Simulation summary

HSE06 on r2SCAN geometries predicts that a Zn atom (bonded to 4 O; 3.46 Å from the defect) at an O vacancy (charge +2; the missing O was bonded to 1 Ga and 2 Zn; nearest metals Zn at 2.4 Å, Ga at 2.4 Å, Zn at 3.0 Å, Zn at 3.2 Å and Zn at 3.5 Å) in amorphous Ga-Zn oxide (Ga:Zn = 1:2) (remark: such values missed their lab check; a learned potential made the glass) has a C_Q (e²qQ/h) of ⁶⁷Zn of -15.5 MHz. HSE06 on r2SCAN geometries gives a Zn atom (bonded to 4 O; 3.77 Å from the defect) at an O vacancy (charge +2; the missing O was bonded to 1 In and 3 Zn; nearest metals Zn at 1.7 Å, Zn at 1.9 Å, Zn at 2.5 Å, In at 2.7 Å and Zn at 3.3 Å) in amorphous ternary oxide containing indium and zinc in a mole ratio of 1 to 5 (remark: such values missed their lab check; a learned potential made the glass; includes a lasting rearrangement of the glass) a C_Q (e²qQ/h) of ⁶⁷Zn of -23.1 MHz. LAK on r2SCAN geometries predicts that a Zn atom (bonded to 4 O; 3.36 Å from the defect) at an O vacancy with one H 4.0 Å away (charge -1; as H on metal; the missing O was bonded to 2 In and 1 Ga; the metals nearest to the vacant site are Zn at 1.7 Å, In at 2.0 Å, In at 2.5 Å, Zn at 3.0 Å and Ga at 3.5 Å) in a-InGaZnO4 model prepared by cooling at 270 K/ps (remark: such values missed their lab check; a learned potential made the glass; it may ionize in a larger cell; metals trap two of the electrons, and in HSE06 such forms are almost never as stable as charge +1) has a C_Q (e²qQ/h) of ⁶⁷Zn of 24.8 MHz.